PBEsol ΔSCF on r²SCAN+rVV10 geometries gives a C atom (in C3H9Si; bonded to 3 H and Si; one of 3 alike) of reacted SiHMe3 (split into C3H9Si (on Co) and H (on Co and Si)) on adsorbate-free CoSi2(111) cut to expose an intact Si-Co-Si sandwich layer (surface concentration Γ = 0.91 nm⁻²) (remark: its lab check passed, but had no case like this; other products may be lower) a C 1s core-level binding energy relative to E_F (calibrated against one experimental peak) of 283.15 eV.

HSE predicts that a Ga dangling bond (backed by two As and one O) with Mg in place of the Ga near the interface of Al2O3 on Ga-terminated GaAs(001) (GaAs side, 0.7 Å from interface 1, i.e. the upper (001) face of GaAs with cation termination meeting Al2O3) (remark: one site in one model; shallow levels aren't counted; the defect moves or rebonds away from this site) has a charge state with minimum formation energy at the GaAs VBM of 2 e and a stable charge state for the Fermi level at the GaAs conduction band minimum of 0.00 e.

RPBE//r²SCAN+rVV10 predicts that the removal of one surface atom as MoF3(g) on initially clean Mo(100) after adsorption of 20.2 F atoms per nm² (in-plane supercell area: 0.79 nm2) (remark: not checked against measurements; a rebuilt layer, which a real surface needn't reach; an upper bound; r2SCAN+rVV10's magnetism here may be an artefact) has an E_rem, lowest value among the sites found, any ligands sourced from the surface of 2.41 eV.

RPBE//rev-vdW-DF2 gives the reaction cyclo[C(CH2CH3)CH2CH2CHCH]* → EtCpH* + H* on Rh(211) (EtCpH: 1-ethylcyclopentadiene) an activation energy from the adsorbed reactant of 0.33 eV.

r²SCAN-D4//ωB97X-D3(BJ) predicts that the gas-phase dissociative electron attachment e⁻ + Si(nPr)Cl2 → SiCl2 + nPr⁻ (remark: not checked against measurements) has a minimum energy thermochemically required for the reaction at 0 K of 2.20 eV.

B2GP-PLYP-D3(BJ)//ωB97X-D3(BJ) predicts that the F-loss channel forming CH2Br⁻ in DEA to gaseous CH2FBr (remark: not checked against measurements) has a minimum energy thermochemically required for the reaction at 0 K of 3.79 eV.

r²SCAN predicts that substitutional zirconium on an tungsten site in a-W2N (site average) (remark: a learned potential made the glass) has an atoms-in-molecules (AIM) charge on Zr of 1.39 e, a volume of the Bader basin of Zr of 12.8 Å³, a magnetic moment of Zr of 0.0 μB and a shortest interatomic distance from Zr of 2.41 angstrom.

GGA-PBEsol gives Cl on the Ni site at the (110) twin boundary in MnP-type NiSi (areal solute density 1/0.68 nm⁻²) (remark: not checked against measurements; the solute relaxes over 1 Å off that site) a segregation energy at the most stable site, relative to a substitutional site in bulk NiSi (negative = favorable segregation) of -1.14 eV.